First-principles data

the gas-phase dissociative ionization e⁻ + (CH2SiCl2)2 → C2H3Cl4Si2 (SMILES Cl[Si]1(Cl)[CH][Si](Cl)(Cl)C1) + H⁺ + 2 e⁻ (parent molecule: 1,1,3,3-tetrachloro-1,3-disilacyclobutane) was studied in PBE0-D3(BJ)//ωB97X-D3(BJ) (remark: not checked against measurements), where its thermochemical threshold energy at 0 K equals 17.74 eV.